DFT results

| crystal | case | method | remark | d_min(Al-Ni) [Å] | minimum Al–Al separation [Å] | Bader-analysis charge state of the aluminum solute (negative = electrons gained) [e] | expansion normal to the boundary relative to the clean boundary [Å] |
|---|---|---|---|---|---|---|---|
| CsCl-type NiAl bicrystal with Al-for-Ni substitution at its Σ5 (210)[001] symmetric tilt boundary | areal solute density 5.45 atoms/nm² | r2SCAN meta-GGA | the solute changed the boundary's structure | 2.46 | 2.72 | 0.86 | 0.49 |